Simulation summary

formula  space group  theory  computed widest gap near the Fermi level [eV]  computed gap between filled and empty levels [eV]
HfGeZrTiO8  C2  PBE0  5.641  5.641